Simulation summary

compound & space group & case & theory & remark & result \\
\hline
YLaSe$_{3}$ & Pnma & - & PBEsol & - & ε(0) 21.4 \\
V$_{2}$NbTa$_{3}$N$_{6}$ & P$\bar{6}$ & - & PBEsol & - & C33 669.6 GPa; C44 178.1 GPa; Poisson's ratio ν$_{H}$ in the Hill approximation 0.254; longitudinal sound speed in the polycrystalline material 7.067 km s⁻¹; transverse elastic wave velocity in the polycrystal 4.061 km s⁻¹; Debye characteristic temperature from elastic data 613.4 K \\
GaInSSe$_{2}$ & Cc & - & HSE06 & - & calculated bandgap energy 2.09 eV \\
HgSb$_{2}$S$_{4}$ & C2/m & - & HSE06 & - & calculated direct gap E$_{g}$,dir 2.108 eV \\
PdGeSi & I4mm & - & r2SCAN & - & mean atomic volume 15.8 Å^3/atom \\
AlFe$_{6}$Ge & P4/mmm & - & HSE06 & doubtful: it relaxed to a cell whose proportions differ from the given one's by over 8% & magnetization M 2.18 Bohr magnetons per atom \\
HfTiSb & I4mm & - & AM05 & - & ρλ figure of merit for basal-plane transport 20.02 10⁻¹⁶ Ω m²; out-of-plane (c-axis) ρλ product 9.191 10⁻¹⁶ Ω m² \\
AgGeNS & C2/c & - & HLE17 & doubtful & directional harmonic mean hole mass ⟨1/m$_{h}$*⟩⁻¹ 2.899 m₀ \\
ZnAgPd$_{2}$ & Fm$\bar{3}$m & - & PBEsol & - & electron-phonon coupling constant λ 0.109; electron mean free path (EMFP) at 300 K 53.84 nm \\
CF$_{5}$NS$_{2}$ & P$\bar{1}$ & at 2 GPa & HSE06+D3(BJ) & - & calculated bandgap energy 4.57 eV \\
Ti$_{3}$Ge & Pm$\bar{3}$n & - & LDA & - & min. optical phonon freq. at Γ (imag. as negative) 137.9 cm⁻¹ \\
SnZn$_{2}$SiN$_{4}$ & I$\bar{4}$ & +2% biaxial strain in the (001) plane & HSE06 & - & calculated direct gap E$_{g}$,dir 2.836 eV \\
ZnPtMg & Pm & - & PET-MAD-S 1.6 (machine-learned potential) & - & bulk elastic modulus 106 GPa \\
Hf$_{2}$SiGeO$_{8}$ & I$\bar{4}$m2 & - & PBEsol & - & formation energy per atom -3.01 eV/atom \\
KAlBiH & P3m1 & - & HSE06 & - & lattice constant a 4.474 Å; lattice constant c 6.155 Å; crystal density 4.298 g/cm³; average nearest-neighbour interatomic distance 2.198 Å; average distance between K and its 3 nearest neighbours 2.720 Å \\
ordered Sr$_{0.5}$Ca$_{0.5}$O & P4/mmm & at 4 GPa & r2SCAN-L & - & mean atomic volume 15.0 Å^3/atom \\